We ran PBEsol on r²SCAN+rVV10 geometries on BaTiO3 in the perovskite structure with 3 La and 3 Al substituting for Ba and Ti, respectively, per 8 f.u. (a single stress-free quasirandom cell with Cm symmetry, pseudocubic lattice constants a ≤ b ≤ c) (remark: not checked against measurements) and found that its site-averaged aa component of the Ba Born effective charge tensor is 2.92 e, its average Ba Born charge Z* parallel to b is 2.85 e, its mean Ba Born charge Z* parallel to the c axis is 2.85 e, its site-averaged aa component of the La Born effective charge tensor is 4.13 e, its average La Born charge Z* parallel to b is 4.37 e and its mean La Born charge Z* parallel to the c axis is 4.37 e.